Computed values

| crystal | system | theory | Bader partial charge of the reacting zinc atom at the transition state [e] | Bader partial charge of the reacting carbon atom at the transition state [e] |
|---|---|---|---|---|
| α-cristobalite SiO2(101) with 4.9 single silanols per nm² | reaction O-ZnMe* + O3 → O-Zn(OOOMe)* (oxidant's insertion; following O-H* + ZnMe2 → O-ZnMe* + CH4; the grafted Zn is bonded to one O of the surface), 1.63 nm² cell | r²SCAN+rVV10 | 1.34 | -0.11 |